Simulation summary

Al₃Co₂Mn [P4/mmm, No. 123]
functional: r²SCAN
remark: doubtful
E_form: -0.46 eV/atom

InLiS₂ [P3̄m1, No. 164]
functional: HSE06
E_form: -0.97 eV/atom

Rh₂LaSi₂N [I4/mmm, No. 139]
functional: OFR2
E_form: -1.21 eV/atom

Pb₄SnS₂Se₃ [Imm2, No. 44]
functional: r²SCAN
E_form: -0.62 eV/atom

PtSnHfSe₆ [R3, No. 146]
functional: PET-OMat-S+D3(BJ) (machine-learned potential)
E_form: -0.64 eV/atom

Hg₃GeSe₄ [C2, No. 5]
functional: LDA
remark: doubtful: it includes the strain energy of another functional's geometry
E_form: -0.06 eV/atom

Na4PdPtH4 [Cmmm]
functional: optB88-vdW
E_form: -0.34 eV/atom

VPd3 [Pm-3m]
functional: SCAN+rVV10
remark: not the ground state
E_form: -0.28 eV/atom